First-principles data

According to HISS, Ga<sub>4</sub>O<sub>8</sub>Si(001) in C2/m (7.5 Å film) (remark: doubtful: it includes the strain energy of another functional's geometry) has a surface energy of 1.5 J/m2.